Calculated properties

1. InAlSe2 (space group No. 2): r2SCAN meta-GGA calculated bandgap energy 1.03 eV
2. monoclinic wolframite ScNbO4, Ba on the Sc site (BaSc), 1 out of 4: HSE06 hybrid DFT energy of substitution 5.87 eV
3. CaPtH4, (001) film, thickness: approx. 10 Å, indexing: ordered cell, substitution: Cl for outermost H: HSE12 calculated bandgap energy 0.00 eV
4. W2Co (space group I4/mcm), (101) surface, 9.2 Å film: EAM (force field) surface energy per unit area 2.67 J m⁻²
5. La6Ni4N6Sb3P (space group No. 38): r2SCAN meta-GGA crystallographic density Dx 7.264 g/cm^3, mean nearest-neighbour (NN) spacing 2.232 Å, unit cell dimension a 5.569 Å, b 5.561 Å, unit-cell parameter c 22.86 Å, mean nearest-neighbor distance dNN(P) 1.706 Å
6. SrMgCu2Si2 (space group No. 164), Ag on the Mg site (AgMg), 1 out of 4: DFT (PBEsol) energy of substitution 0.72 eV
7. Ca4Fe4P4C3N (space group No. 107): r2SCAN meta-GGA crystallographic density Dx 4.048 g/cm^3, mean nearest-neighbour (NN) spacing 2.029 Å, unit cell dimension a 5.132 Å, unit-cell parameter c 17.37 Å, mean nearest-neighbor distance dNN(N) 1.625 Å, mean nearest-neighbor distance dNN(C) 1.675 Å
8. TaMo2 (space group No. 123), neutral Mo vacancy (VMo) (next to 10 Mo and 4 Ta), Ta-rich environment, 24 atoms per supercell: PET-OMat-S (machine-learned potential) E_f 3.15 eV